heavily doped GaAs (F-43m) with 3.7% substitution of Ga by Si ([Si] = 8.1×10²⁰ cm⁻³) (neutral dopants on a regular lattice, r2SCAN cell of the dopant-free crystal, SOC off) was studied in TASK on r2SCAN geometries (remark: not checked against measurements; the sampled k-points may miss some valleys), where its E_F − E_C (undoped host with the same number of electrons in jellium) equals 0.686 eV.